Computed values

Calculations on monoclinic PbCdSn2Se3S (No. 8) with PET-MAD-S 1.6 (machine-learned potential) (remark: doubtful: the cell and its end members may not have kept one structure) yield an energy of mixing from PbCdSn2Se4 and PbCdSn2S4 in the C2/m structure of 2.576 meV/atom.